{"formula": "trigonal ZnMoF6", "sg": "P-31c", "xc": "r²SCAN+U", "enthalpy of formation [eV atom⁻¹]": -2.68}
{"formula": "rhombohedral Ac2AsBr2", "sg": "R-3m", "xc": "r²SCAN+rVV10", "enthalpy of formation [eV atom⁻¹]": -2.00}
{"formula": "VFePt6", "sg": "P4/mmm", "xc": "r2SCAN meta-GGA", "enthalpy of formation [eV atom⁻¹]": -0.42}
{"formula": "Na6NiI8", "sg": "Fm-3m", "xc": "r²SCAN+U+rVV10", "enthalpy of formation [eV atom⁻¹]": -1.20}
{"formula": "La2Zn3Si", "sg": "Fmmm", "xc": "r2SCAN meta-GGA", "enthalpy of formation [eV atom⁻¹]": -0.54}
{"formula": "orthorhombic Sc2ZrNi4Ge2Si2", "sg": "Immm", "xc": "r2SCAN meta-GGA", "enthalpy of formation [eV atom⁻¹]": -0.79}
{"formula": "orthorhombic Cs5PmO4", "sg": "Pmmn", "xc": "r²SCAN+rVV10", "enthalpy of formation [eV atom⁻¹]": -1.82}
{"formula": "tetragonal La2Ni2Zn", "sg": "P4/mbm", "xc": "r2SCAN meta-GGA", "enthalpy of formation [eV atom⁻¹]": -0.30}
{"formula": "BaRuIn4", "sg": "Pmma", "xc": "r2SCAN meta-GGA", "enthalpy of formation [eV atom⁻¹]": -0.35}
{"formula": "trigonal Cu2PdTe6", "sg": "P-31m", "xc": "r²SCAN+rVV10", "enthalpy of formation [eV atom⁻¹]": -0.13}
{"formula": "Tl3AgI5", "sg": "P-62c", "xc": "r²SCAN+rVV10", "enthalpy of formation [eV atom⁻¹]": -0.57}
{"formula": "orthorhombic YbPdSn", "xc": "r2SCAN meta-GGA", "enthalpy of formation [eV atom⁻¹]": -0.89}